crystal  case  theory  remark  result
the aqueous oxidation of the Si-P bond of SiH2(OH)-PH2 (a cluster model of phosphorus-doped silicon) by H2O2  3 further explicit waters, etchant at 1 mol/L, multistep oxidation  ωB97M-V/SMD//B3LYP-D4  this method missed its lab check  Gibbs free energy of the reactant complex relative to the separated reactants at 25 °C 27.2 kJ mol⁻¹; Gibbs free energy of the first intermediate (adduct) relative to the separated reactants at 25 °C 79.5 kJ mol⁻¹; Gibbs energy ΔG of transition state 2 (transfer of hydrogen) relative to the infinitely separated reactants at 25 °C 87.1 kJ mol⁻¹; Gibbs free energy of the second intermediate (adduct) relative to the separated reactants at 25 °C 43.6 kJ mol⁻¹; Gibbs energy of the third transition state relative to the separated reactants (P-O forms, Si-P breaks, O-O breaks and 2 H transfers, 25 °C) 106.1 kJ/mol; free energy of the product complex with respect to the isolated reactants at 25 °C -396.5 kJ mol⁻¹
aqueous-phase scission of the silicon–oxygen bond in Si(OSiH$_{3}$)F$_{2}$-OSiH$_{3}$ (a molecular model for SiO$_{2}$) by the HF$_{2}$⁻ ion  3 extra explicit H2O, [etchant] = 1 M, associative pathway  PBE0-D3(BJ)/SMD//B3LYP-D4  this method missed its lab check  Gibbs free energy of the reactant complex relative to the separated reactants at 25 °C 32.3 kJ mol⁻¹; Gibbs free energy of the first intermediate (adduct) relative to the separated reactants at 25 °C 9.6 kJ mol⁻¹; ΔG(isolated reactants → TS2) at 25 °C (Si-F formation and 3 H transfers in TS2) 39.4 kJ mol⁻¹; Gibbs free energy of the second intermediate (adduct) relative to the separated reactants at 25 °C 10.4 kJ mol⁻¹; Gibbs free energy of the third intermediate (adduct) relative to the separated reactants at 25 °C 9.6 kJ mol⁻¹; Gibbs free energy change from the isolated reactants to transition state 3 (silicon–oxygen bond scission) at 25 °C 18.9 kJ mol⁻¹
combined attack of HF and H$_{3}$O⁺ on B(OH)$_{2}$–OSi(OH)$_{3}$ with B–O bond rupture in water (molecular model of borosilicate glass)  reactants plus 3 explicit H2O, preformed etchant complex conc. 1 M, associative mechanism  ωB97M-V/C-PCM//B3LYP-D4  this method missed its lab check  Gibbs free energy of the reactant complex relative to the separated reactants at 25 °C 29.6 kJ mol⁻¹; ΔG at 25 °C from the separated reactants to the first transition state (B–F bond formation with hydrogen transfer) 44.9 kJ mol⁻¹; Gibbs free energy of the first intermediate (adduct) relative to the separated reactants at 25 °C 16.6 kJ mol⁻¹; Gibbs free energy of the second intermediate (adduct) relative to the separated reactants at 25 °C 2.3 kJ mol⁻¹; relative Gibbs energy of transition state 3 (B-O cleavage and 2 H transfers, separated reactants = 0, 25 °C) 39.9 kJ mol⁻¹; free energy of the product complex with respect to the isolated reactants at 25 °C 26.3 kJ mol⁻¹
the aqueous cleavage of the Si-Si bond of SiH(OSiH3)(SiH3)-SiH3 (a cluster model of silicon's native oxide) by F⁻  3 further explicit waters, etchant at 1 mol/L, associative path  LC-ωPBE-D3(BJ)/SMD//B3LYP-D4  this method missed its lab check  Gibbs free energy of the reactant complex relative to the separated reactants at 25 °C 24.2 kJ mol⁻¹; Gibbs free energy of the first intermediate (adduct) relative to the separated reactants at 25 °C 34.8 kJ mol⁻¹; ΔG(separated reactants → Int2) at 25 °C, with the bond cleaved and a new substituent on the central atom 82.0 kJ mol⁻¹; G$_{rel}$ of intermediate 3 (bond cleaved, new substituent on the central atom, 25 °C, zero at isolated reactants) 85.7 kJ mol⁻¹; ΔG$_{TS4}$ relative to the sum of the isolated reactants (H transfer, T = 25 °C) 85.0 kJ mol⁻¹; free energy of the product complex with respect to the isolated reactants at 25 °C -51.2 kJ mol⁻¹
the aqueous cleavage of the Si-C bond of Si(OH)3-CH2OH (a cluster model of a low-k film, as made or after a plasma) by HF2⁻  3 further explicit waters, etchant at 1 mol/L, associative path  ωB97M-V/C-PCM//B3LYP-D4  this method missed its lab check  Gibbs free energy of the reactant complex relative to the separated reactants at 25 °C 22.4 kJ mol⁻¹; G$_{rel}$ of the 1st TS (forming Si–F bond, 25 °C, zero at separated reactants) 50.5 kJ mol⁻¹; Gibbs free energy of the intermediate (adduct) relative to the separated reactants at 25 °C 19.8 kJ mol⁻¹; Gibbs energy at 25 °C of the second transition state, where the Si–C bond is cleaved and hydrogen is transferred, referenced to infinitely separated reactants 141.3 kJ mol⁻¹; free energy of the product complex with respect to the isolated reactants at 25 °C -118.5 kJ mol⁻¹
aqueous cleavage of the Si-H bond of Si(SiH3)3-H (a cluster model of silicon) by HF with HCl  3 more waters included explicitly, 1 mol dm⁻³ etchant with its components already associated, proceeds directly with no adduct  LC-ωPBE-D3(BJ)/SMD//B3LYP-D4  this method missed its lab check  Gibbs free energy of the reactant complex relative to the separated reactants at 25 °C 26.9 kJ mol⁻¹; ΔG‡ vs. separated reactants (Si–F formation, Si–H cleavage, 2 H transfers, 25 °C) 99.7 kJ mol⁻¹; free energy of the product complex with respect to the isolated reactants at 25 °C -32.7 kJ mol⁻¹
aqueous Zr-O scission with F⁻ as the etching species (ZrF$_{3}$-OZr(OH)$_{3}$ cluster for ZrO$_{2}$)  extra explicit waters: 3, etchant: 1 M, path: new group binds to the metal first  ωB97M-V/C-PCM//B3LYP-D4  this method missed its lab check; includes the metal's uptake of water; the metal may hold too few waters; forms with a further bridge, which can be much lower, were left out  Gibbs free energy of the reactant complex relative to the separated reactants at 25 °C -126.4 kJ mol⁻¹; G$_{rel}$ of the 1st TS (forming Zr–F bond, 25 °C, zero at separated reactants) -103.1 kJ mol⁻¹; ΔG(separated reactants → intermediate) at 25 °C, with the bond still intact and a new ligand other than water on the metal -210.8 kJ mol⁻¹; Gibbs energy of the Zr–O cleavage transition state (TS2) at 25 °C measured from the reactants at infinite separation -129.5 kJ mol⁻¹; free energy of the product complex with respect to the isolated reactants at 25 °C -154.9 kJ mol⁻¹
Si(OH)$_{3}$-OSi(OH)$_{3}$ + 2 HF reaction (aqueous, Si-O cleavage, SiO$_{2}$ cluster model)  reactants plus 3 explicit H2O, preformed etchant complex conc. 1 M, associative mechanism  LC-ωPBE-D3(BJ)/SMD//B3LYP-D4  this method missed its lab check  Gibbs free energy of the reactant complex relative to the separated reactants at 25 °C 24.1 kJ mol⁻¹; G$_{rel}$ of the 1st TS (forming Si–F bond, 25 °C, zero at separated reactants) 56.2 kJ mol⁻¹; Gibbs free energy of the intermediate (adduct) relative to the separated reactants at 25 °C 36.9 kJ mol⁻¹; Gibbs free energy of TS2 (Si–O bond cleavage with 2 H transfers) relative to the separated reactants at 25 °C 48.8 kJ mol⁻¹; free energy of the product complex with respect to the isolated reactants at 25 °C 19.7 kJ mol⁻¹
Si-H bond breaking by aqueous OH⁻ etchant on silicon (SiH$_{2}$(SiH$_{3}$)-H cluster model)  3 extra explicit H2O, [etchant] = 1 M, associative pathway  ωB97M-V/C-PCM//B3LYP-D4  this method missed its lab check  Gibbs free energy of the reactant complex relative to the separated reactants at 25 °C 35.3 kJ mol⁻¹; G$_{rel}$ of the 1st TS (forming Si–O bond, 25 °C, zero at separated reactants) 43.0 kJ mol⁻¹; Gibbs free energy of the first intermediate (adduct) relative to the separated reactants at 25 °C 29.5 kJ mol⁻¹; Gibbs energy of the Si–H cleavage transition state (TS2) at 25 °C measured from the reactants at infinite separation 62.9 kJ mol⁻¹; ΔG(separated reactants → Int2) at 25 °C, with the bond cleaved and a new substituent on the central atom 51.1 kJ mol⁻¹; free energy of the product complex with respect to the isolated reactants at 25 °C -61.9 kJ mol⁻¹
cleavage of the Si–O bond by H$_{3}$PO$_{4}$ in water for the Si(OH)$_{2}$F-OSi(OH)$_{3}$ cluster model of SiO$_{2}$  3 extra explicit H2O, [etchant] = 1 M, associative pathway  PBE0-D3(BJ)/SMD//B3LYP-D4  this method missed its lab check  Gibbs free energy of the reactant complex relative to the separated reactants at 25 °C 1.8 kJ mol⁻¹; G$_{rel}$ of the 1st TS (forming Si–O bond, 25 °C, zero at separated reactants) 31.0 kJ mol⁻¹; Gibbs free energy of the first intermediate (adduct) relative to the separated reactants at 25 °C 22.0 kJ mol⁻¹; Gibbs energy ΔG of transition state 2 (transfer of hydrogen) relative to the infinitely separated reactants at 25 °C 47.8 kJ mol⁻¹; Gibbs free energy of the second intermediate (adduct) relative to the separated reactants at 25 °C 46.1 kJ mol⁻¹; Gibbs free energy change from the isolated reactants to transition state 3 (silicon–oxygen bond scission) at 25 °C 52.1 kJ mol⁻¹
wet-etch step in which aqueous HF$_{2}$⁻ cleaves the Ge-H bond of the Ge cluster model GeH(GeH$_{3}$)$_{2}$-H  reactants plus 2 explicit H2O, etchant conc. 1 M, direct non-adduct route  ωB97M-V/C-PCM//B3LYP-D4  this method missed its lab check  Gibbs free energy of the reactant complex relative to the separated reactants at 25 °C 38.7 kJ mol⁻¹; transition-state Gibbs energy with respect to the separated reactants at 25 °C (Ge-F bond forming, Ge-H bond breaking, hydrogen transfer) 143.1 kJ mol⁻¹; free energy of the product complex with respect to the isolated reactants at 25 °C 20.2 kJ mol⁻¹
the aqueous oxidation of the Ge-Si bond of GeH3-SiH3 (a cluster model of SiGe) by H2O2  3 further explicit waters, etchant at 1 mol/L, multistep oxidation  LC-ωPBE-D3(BJ)/SMD//B3LYP-D4  this method missed its lab check  Gibbs free energy of the reactant complex relative to the separated reactants at 25 °C 25.0 kJ mol⁻¹; G(intermediate) − G(separated reactants) with the bond still intact at 25 °C 106.3 kJ mol⁻¹; Gibbs energy of the second transition state relative to the separated reactants (Ge-O forms, Ge-Si breaks, O-O breaks and H transfer, 25 °C) 157.1 kJ/mol; free energy of the product complex with respect to the isolated reactants at 25 °C -397.9 kJ mol⁻¹
aqueous cleavage of the Si-N bond of Si(OSi(OH)3)(OH)2-NHSiH3 (a cluster model of nitride with silica on it) by H3PO4  3 extra explicit H2O, [etchant] = 1 M, associative pathway  PBE0-D3(BJ)/SMD//B3LYP-D4  this method missed its lab check  Gibbs free energy of the reactant complex relative to the separated reactants at 25 °C 8.2 kJ mol⁻¹; G$_{rel}$ of the 1st TS (forming Si–O bond, 25 °C, zero at separated reactants) 25.5 kJ mol⁻¹; Gibbs free energy of the intermediate (adduct) relative to the separated reactants at 25 °C -4.8 kJ mol⁻¹; Gibbs energy of the Si–N cleavage transition state (TS2) at 25 °C measured from the reactants at infinite separation 8.5 kJ mol⁻¹; free energy of the product complex with respect to the isolated reactants at 25 °C -49.5 kJ mol⁻¹
aqueous cleavage of the Si-Si bond of SiH3-SiH3 (a cluster model of silicon) by F⁻ with NH4⁺  reactants plus 3 explicit H2O, preformed etchant complex conc. 1 M, associative mechanism  ωB97M-V/SMD//B3LYP-D4  this method missed its lab check  Gibbs free energy of the reactant complex relative to the separated reactants at 25 °C 30.2 kJ mol⁻¹; G$_{rel}$ of the 1st TS (forming Si–F bond, 25 °C, zero at separated reactants) 65.3 kJ mol⁻¹; Gibbs free energy of the first intermediate (adduct) relative to the separated reactants at 25 °C 57.2 kJ mol⁻¹; ΔG(separated reactants → Int2) at 25 °C, with the bond cleaved and a new substituent on the central atom 84.6 kJ mol⁻¹; G$_{rel}$ of intermediate 3 (bond cleaved, new substituent on the central atom, 25 °C, zero at isolated reactants) 84.7 kJ mol⁻¹; ΔG$_{TS4}$ relative to the sum of the isolated reactants (H transfer, T = 25 °C) 87.9 kJ mol⁻¹
cleavage of the Si–F bond in SiF$_{3}$-F by aqueous NH$_{3}$  3 extra explicit H2O, [etchant] = 1 M, associative pathway  ωB97M-V/SMD//B3LYP-D4  this method missed its lab check  Gibbs free energy of the reactant complex relative to the separated reactants at 25 °C 31.3 kJ mol⁻¹; Gibbs free energy of the first intermediate (adduct) relative to the separated reactants at 25 °C -65.6 kJ mol⁻¹; ΔG(TS2, 2 H transfers) vs. separated reactants at 25 °C -12.4 kJ mol⁻¹; Gibbs free energy of the second intermediate (adduct) relative to the separated reactants at 25 °C -12.6 kJ mol⁻¹; Gibbs free energy of TS3 (Si-N bond formation) relative to the separated reactants at 25 °C 7.9 kJ mol⁻¹; Gibbs free energy of the third intermediate (adduct) relative to the separated reactants at 25 °C -52.3 kJ mol⁻¹
aqueous oxidation of the Si-Si bond of SiH(OSiH3)(SiH3)-SiH3 (a cluster model of silicon's native oxide) by peracetic acid  3 more waters included explicitly, 1 mol dm⁻³ etchant, oxidation proceeds stepwise  PBE0-D3(BJ)/SMD//B3LYP-D4  this method missed its lab check  Gibbs free energy of the reactant complex relative to the separated reactants at 25 °C 25.2 kJ mol⁻¹; free energy of activation from the separated reactants to the first transition state at 25 °C (Si–O bond formation with 2 hydrogen transfers) 62.8 kJ mol⁻¹; Gibbs free energy of the intermediate (adduct) relative to the separated reactants at 25 °C 57.4 kJ mol⁻¹; ΔG‡ of TS2 measured from the separated reactants at 25 °C (Si–O formation with Si–Si and O–O scission) 78.2 kJ mol⁻¹; free energy of the product complex with respect to the isolated reactants at 25 °C -476.5 kJ mol⁻¹
aqueous cleavage of the In-O bond of [In(OH)3-OSi(OH)3]⁻ (a cluster model of a silicate of In) by HF with H3O⁺  microsolvated by 3 additional H2O, c(preassociated etchant) = 1 mol/L, entering ligand first adds to the metal center  r2SCAN-D4/SMD//B3LYP-D4  this method missed its lab check; includes the metal's uptake of water; the metal may hold too few waters; forms with a further bridge, which can be much lower, were left out  Gibbs free energy of the reactant complex relative to the separated reactants at 25 °C -85.2 kJ mol⁻¹; G$_{rel}$ of the 1st TS (forming In–F bond, 25 °C, zero at separated reactants) -69.5 kJ mol⁻¹; free-energy difference at 25 °C (first intermediate, with the bond intact and a non-water entering group attached to the metal, minus separated reactants) -107.1 kJ mol⁻¹; ΔG(TS2, 2 H transfers) vs. separated reactants at 25 °C -91.3 kJ mol⁻¹; second-intermediate free energy referenced to the free reactants (bond not yet broken, entering group other than water bonded to the metal, 25 °C) -88.0 kJ mol⁻¹; Gibbs free energy change from the isolated reactants to transition state 3 (indium–oxygen bond scission) at 25 °C -73.1 kJ mol⁻¹
the aqueous cleavage of the Si-O bond of Si(CH3)(OH)2-OSiH3 (a cluster model of a low-k organosilicate) by water (helped by F⁻)  3 further explicit waters, etchant at 1 mol/L, associative path  r2SCAN-D4/SMD//B3LYP-D4  this method missed its lab check  Gibbs free energy of the reactant complex relative to the separated reactants at 25 °C 3.5 kJ mol⁻¹; G$_{rel}$ of the 1st TS (forming Si–O bond, 25 °C, zero at separated reactants) 69.2 kJ mol⁻¹; Gibbs free energy of the intermediate (adduct) relative to the separated reactants at 25 °C 65.8 kJ mol⁻¹; relative Gibbs energy of TS2 (Si-O cleavage and H transfer, 25 °C, separated reactants = 0) 93.9 kJ mol⁻¹; free energy of the product complex with respect to the isolated reactants at 25 °C 9.6 kJ mol⁻¹
attack of HF(aq) that breaks the Si–N bond of Si(NHSiH$_{3}$)(NH$_{2}$)$_{2}$-NH$_{2}$ (a cluster representing silicon nitride)  3 extra explicit H2O, [etchant] = 1 M, associative pathway  r2SCAN-D4/SMD//B3LYP-D4  this method missed its lab check  Gibbs free energy of the reactant complex relative to the separated reactants at 25 °C -5.4 kJ mol⁻¹; G$_{rel}$ of the 1st TS (forming Si–F bond, 25 °C, zero at separated reactants) 6.1 kJ mol⁻¹; Gibbs free energy of the intermediate (adduct) relative to the separated reactants at 25 °C -52.4 kJ mol⁻¹; Gibbs energy of the Si–N cleavage transition state (TS2) at 25 °C measured from the reactants at infinite separation -32.6 kJ mol⁻¹; free energy of the product complex with respect to the isolated reactants at 25 °C -102.2 kJ mol⁻¹
aqueous cleavage of the Si-O bond of Si(OH)3-OCH3 (a cluster model of deposited SiO2) by acid hydrolysis with H3O⁺  3 extra explicit H2O, [etchant] = 1 M, associative pathway  ωB97M-V/C-PCM//B3LYP-D4  this method missed its lab check; probably too high, as the hydronium must stay beside the bond  Gibbs free energy of the reactant complex relative to the separated reactants at 25 °C 25.8 kJ mol⁻¹; ΔG at 25 °C from the separated reactants to the first transition state (Si–O bond formation with hydrogen transfer) 66.4 kJ mol⁻¹; Gibbs free energy of the intermediate (adduct) relative to the separated reactants at 25 °C 53.6 kJ mol⁻¹; relative Gibbs energy of TS2 (Si-O cleavage and H transfer, 25 °C, separated reactants = 0) 64.8 kJ mol⁻¹; free energy of the product complex with respect to the isolated reactants at 25 °C 27.8 kJ mol⁻¹
H$_{3}$O⁺-assisted hydrolytic cleavage of the Ge–O linkage of GeF$_{3}$-OSiH$_{3}$ (a molecular model of SiGe oxide) in water  3 further explicit waters, etchant at 1 mol/L  LC-ωPBE-D3(BJ)/SMD//B3LYP-D4  this method missed its lab check  Gibbs free energy of the reactant complex relative to the separated reactants at 25 °C 44.2 kJ mol⁻¹; free energy of the product complex with respect to the isolated reactants at 25 °C 2.6 kJ mol⁻¹
the aqueous cleavage of the Ge-H bond of Ge(SiH3)2(OH)-H (a cluster model of SiGe) by water  3 further explicit waters, in pure water, direct path with no adduct  LC-ωPBE-D3(BJ)/SMD//B3LYP-D4  this method missed its lab check  Gibbs free energy of the reactant complex relative to the separated reactants at 25 °C 13.5 kJ mol⁻¹; ΔG‡ vs. separated reactants (Ge–O formation, Ge–H cleavage, 2 H transfers, 25 °C) 165.8 kJ mol⁻¹; free energy of the product complex with respect to the isolated reactants at 25 °C 5.7 kJ mol⁻¹
the aqueous cleavage of the Ge-S bond of Ge(OH)3-SGeH3 (a cluster model of sulfur-passivated germanium) by acid hydrolysis with H3O⁺  3 further explicit waters, etchant at 1 mol/L, associative path  ωB97M-V/C-PCM//B3LYP-D4  this method missed its lab check; probably too high, as the hydronium must stay beside the bond  Gibbs free energy of the reactant complex relative to the separated reactants at 25 °C 25.8 kJ mol⁻¹; free energy of activation from the separated reactants to the first transition state at 25 °C (Ge–O bond formation with 2 hydrogen transfers) 104.2 kJ mol⁻¹; Gibbs free energy of the intermediate (adduct) relative to the separated reactants at 25 °C 80.1 kJ mol⁻¹; relative Gibbs energy of TS2 (Ge-S cleavage and H transfer, 25 °C, separated reactants = 0) 89.0 kJ mol⁻¹; free energy of the product complex with respect to the isolated reactants at 25 °C 69.4 kJ mol⁻¹
oxidation of the Si–H bond in SiH$_{3}$-H by H$_{2}$O$_{2}$ in aqueous solution  microsolvated by 3 additional waters, 1 mol/L etchant, concerted oxidation  r2SCAN-D4/SMD//B3LYP-D4  this method missed its lab check  Gibbs free energy of the reactant complex relative to the separated reactants at 25 °C 24.4 kJ mol⁻¹; ΔG(separated reactants → TS, 25 °C) for concerted formation of Si–O and H–O and cleavage of Si–H and O–O 99.3 kJ mol⁻¹; free energy of the product complex with respect to the isolated reactants at 25 °C -400.8 kJ mol⁻¹